## Sn2Si2Ge3 in Cm, P substituting for Si (site 2 of 4), 1 in 12
BEEF-vdW results
remark: doubtful: it includes the strain energy of another functional's geometry
substitution energy E$_{sub}$: 0.08 eV

## NbMnRh6 in No. 123, W replacing Nb, substitution level 1/4
PBEsol results
substitution energy E$_{sub}$: 0.78 eV

## cubic O$_2$Zn, substitutional Al impurity at the Zn site, 1 out of 16
PET-OMat-S (machine-learned potential) results
substitution energy E$_{sub}$: -3.49 eV

## In5NAs4 in I-4, Pb substituting for In (next to 4 As), 1 in 20
HSE06 results
remark: doubtful
substitution energy E$_{sub}$: 1.49 eV

## intermetallic Ti$_3$NbMoAl$_3$ in P4mm, substitutional Ge impurity at the Al site (next to 4 Al, 4 Nb and 4 Ti), 1 out of 12
PBEsol results
substitution energy E$_{sub}$: -0.73 eV

## CaAu$_4$Al$_8$Si (calcium gold aluminum silicide) in P4mm, substitutional Ag impurity at the Au site (site 4 of 4), 1 out of 8
AM05 results
remark: doubtful: it includes the strain energy of another functional's geometry
substitution energy E$_{sub}$: 1.07 eV

## MAX-phase CGaNb$_2$, substitutional Cd impurity at the Ga site, 1 out of 8
r2SCAN+D3(BJ) results
substitution energy E$_{sub}$: 1.10 eV

## Mn3SnC in Pm-3m, N substituting for C, 1 in 7
SevenNet-l3i5 (machine-learned potential) results
substitution energy E$_{sub}$: -0.56 eV

## trirutile O$_6$Ta$_2$V, substitutional Ge impurity at the O site (site 1 of 2), 1 out of 24
HSE06 results
remark: not the ground state; doubtful: it includes the strain energy of another functional's geometry
substitution energy E$_{sub}$: 9.46 eV

## Cd$_3$PbSSe$_3$ in Pmm2, substitutional Cu impurity at the Pb site, 1 out of 4
SevenNet-0 (machine-learned potential) results
substitution energy E$_{sub}$: 0.65 eV

## ZnSnSb2 in I-42d, Re substituting for Zn, 1 in 8
r2SCAN+rVV10 results
remark: doubtful: it includes the strain energy of another functional's geometry
substitution energy E$_{sub}$: 3.15 eV

## intermetallic Sr$_2$Ag$_3$Zn in Fmmm, substitutional Hf impurity at the Sr site (next to 8 Ag and 4 Zn), 1 out of 12
r2SCAN results
substitution energy E$_{sub}$: 2.01 eV

## rock-salt SnSe in Fm-3m, Tl substituting for Sn, 1 in 16
PBEsol results
remark: doubtful
substitution energy E$_{sub}$: 0.14 eV

## stannite Cu$_2$GeTe$_4$Zn, substitutional Pt impurity at the Ge site, 1 out of 4
r2SCAN results
remark: doubtful
substitution energy E$_{sub}$: 0.48 eV

## W$_3$Ni$_2$N (tungsten nickel nitride) in P4$_1$32, substitutional C impurity at the N site, 1 out of 4
r2SCAN results
substitution energy E$_{sub}$: 0.82 eV

## Sr$_2$Zn$_5$Ge$_3$ (strontium zinc germanide) in Cmm2, substitutional Al impurity at the Zn site (next to 1 Ge and 4 Zn), 1 out of 15
r2SCAN+SOC results
remark: doubtful
substitution energy E$_{sub}$: -0.01 eV

## ordered Cs$_{0.4}$Li$_{0.6}$At in C2/m, substitutional Mn impurity at the Li site (6-fold site), 1 out of 9
r2SCAN results
substitution energy E$_{sub}$: 2.89 eV

## monoclinic Cu$_2$S$_3$Si, substitutional B impurity at the Si site, 1 out of 6
PBEsol+D3 results
remark: doubtful: it includes the strain energy of another functional's geometry
substitution energy E$_{sub}$: 0.67 eV

## ordered W$_{0.75}$Mo$_{0.25}$S$_{1.5}$Se$_{0.5}$ in Imm2, substitutional Te impurity at the Se site, 1 out of 4
HSE06+D3(BJ) results
remark: doubtful: it includes the strain energy of another functional's geometry
substitution energy E$_{sub}$: 0.99 eV

## Cu2Sb-type AlGeMn in P4/nmm, substitutional Ga impurity at the Al site, 1 out of 8
rSCAN results
remark: doubtful: it includes the strain energy of another functional's geometry
substitution energy E$_{sub}$: 0.33 eV

## 1T-Te$_2$Zr in P-3m1, substitutional Ti impurity at the Zr site, 1 out of 9
OFR2 results
remark: doubtful: it includes the strain energy of another functional's geometry
substitution energy E$_{sub}$: 0.73 eV

## intermetallic Sr$_3$Ga$_2$Sn$_3$ in P2$_1$/m, substitutional Ge impurity at the Sn site (9-fold site), 1 out of 12
HSE06 results
substitution energy E$_{sub}$: 0.19 eV

## ordered VPtS$_{0.5}$Se$_{3.5}$ in Pm, substitutional Te impurity at the Se site (site 2 of 7), 1 out of 14
r2SCAN+D3(BJ) results
substitution energy E$_{sub}$: 0.51 eV

## O$_4$SiZn$_2$-II, substitutional Pt impurity at the Si site, 1 out of 4
LDA results
remark: doubtful: it includes the strain energy of another functional's geometry
substitution energy E$_{sub}$: 10.62 eV

## inverse perovskite Ba$_3$OSi, substitutional S impurity at the O site, 1 out of 8
LDA results
remark: doubtful: it includes the strain energy of another functional's geometry
substitution energy E$_{sub}$: 2.29 eV

## Sc$_2$C (scandium carbide) in P-3m1, substitutional Sb impurity at the Sc site, 1 out of 18
rSCAN results
remark: doubtful: it includes the strain energy of another functional's geometry
substitution energy E$_{sub}$: 1.75 eV

## Pd6SiSb2 in P31m, Bi substituting for Sb, 1 in 12
LDA results
remark: doubtful: it includes the strain energy of another functional's geometry
substitution energy E$_{sub}$: 0.61 eV

## TaSe$_2$ (tantalum selenide) in P-6m2, substitutional Mg impurity at the Ta site (site 3 of 3), 1 out of 16
optPBE-vdW results
remark: doubtful: it includes the strain energy of another functional's geometry
substitution energy E$_{sub}$: 1.17 eV

## ordered In$_{0.25}$Ga$_{0.25}$Al$_{0.5}$N in P-42c, substitutional Mg impurity at the In site, 1 out of 4
r2SCAN+rVV10 results
substitution energy E$_{sub}$: 0.21 eV

## S$_4$Se$_4$SnW$_3$ in Pm, substitutional Cl impurity at the S site (site 1 of 4), 1 out of 8
r2SCAN results
remark: doubtful: it includes the strain energy of another functional's geometry
substitution energy E$_{sub}$: 0.98 eV

## ordered SnGe$_{0.5}$Si$_{1.5}$N$_4$ in Cm, substitutional C impurity at the N site (site 1 of 6), 1 out of 16
HSE06 results
remark: doubtful: it includes the strain energy of another functional's geometry
substitution energy E$_{sub}$: 3.44 eV

## tetragonal C$_2$Y in I4/mmm, substitutional La impurity at the Y site, 1 out of 8
PET-OMat-S (machine-learned potential) results
substitution energy E$_{sub}$: 0.39 eV